DFT results

A Zn atom (bonded to 4 O; 3.54 Å from the defect) at interstitial H (charge -1; as a hydroxyl; nearest metals Zn at 2.4 Å, Zn at 2.6 Å, Zn at 2.7 Å, Zn at 2.7 Å and Zn at 2.7 Å) in amorphous GaZnO_x (Ga/Zn = 1/5) was studied in LAK on r2SCAN geometries (remark: such values missed their lab check; a learned potential made the glass; metals trap two of the electrons, and in HSE06 such forms are almost never as stable as charge +1; includes a lasting rearrangement of the glass), where its C_Q(⁶⁷Zn) equals 32.1 MHz.

Within LAK on r2SCAN geometries, a Zn atom (bonded to 4 O; 3.69 Å from the defect) at interstitial H (charge -1; as H on metal; nearest metals Zn at 1.8 Å, In at 1.9 Å, In at 2.3 Å, Zn at 2.8 Å and Zn at 3.2 Å) in amorphous In-Zn oxide (In:Zn = 1:2) (remark: such values missed their lab check; a learned potential made the glass; usually not the lowest form at this charge; includes a lasting rearrangement of the glass) is found to have a C_Q(⁶⁷Zn) of 17.1 MHz.

A Zn atom (bonded to 4 O; 3.71 Å from the defect) at an O vacancy holding one H (charge -1; as H on metal; the missing O was bonded to 2 Ga and 2 Zn; nearest metals Zn at 1.8 Å, Zn at 2.2 Å, Ga at 2.7 Å, Ga at 3.1 Å and Ga at 3.4 Å) in amorphous In-Ga-Zn oxide (In:Ga:Zn = 1:3:6) was studied in HSE06 on r2SCAN geometries (remark: such values missed their lab check; a learned potential made the glass; it may ionize in a larger cell; metals trap two of the electrons, and in HSE06 such forms are almost never as stable as charge +1), where its C_Q(⁶⁷Zn) equals 29.7 MHz.

Within HSE06 on r2SCAN geometries, a Zn atom (bonded to 4 O; 3.67 Å from the defect) at an O vacancy with one H 3.9 Å away (charge -1; as H on metal; the missing O was bonded to 4 Zn; the metals nearest to the vacant site are Zn at 1.6 Å, Zn at 1.8 Å, Zn at 1.9 Å, Zn at 2.1 Å and Zn at 2.9 Å) in amorphous Ga-Zn oxide (Ga:Zn = 1:2) (remark: such values missed their lab check; a learned potential made the glass; it may ionize in a larger cell; metals trap two of the electrons, and in HSE06 such forms are almost never as stable as charge +1) is found to have a C_Q(⁶⁷Zn) of 14.7 MHz.